| Crystal | Symmetry | Method | Remark | Formation energy per atom [eV/atom] |
|---|---|---|---|---|
| ordered Ga0.5In0.5N | Cm, No. 8 | PBE+D4 | doubtful: it includes the strain energy of another functional's geometry | -0.23 |
| MgSiO2I2 | Pmm2 | PBE+D3(BJ) | - | -1.61 |